DFT results

| crystal | symmetry | method | E_form [eV/atom] |
|---|---|---|---|
| orthorhombic Mn₅Ge | Cmmm | r²SCAN+rVV10 | -0.10 |
| Ba3PdBi2 | Pnma | r²SCAN+rVV10 | -1.05 |
| tetragonal Zr₅Se₄ | I4/m | DFT (r2SCAN) | -1.28 |
| tetragonal Y₅Ir₂Au | I4/mcm | DFT (r2SCAN) | -0.81 |